Computed values

Formula & Space group & Case & Method & Wavenumber below which vibrational modes carry 50% of the heat current [cm-1] & Wavenumber below which vibrational modes carry 90% of the heat current [cm-1] \\
\hline
Ca5 N6 Si2 & C2/m, #12 & at 600 K & r²SCAN & 152 & 683 \\